- MgCu2F12 (space group P-4m2), at 0.5 GPa: r²SCAN+rVV10 calculated smallest direct gap 0.471 eV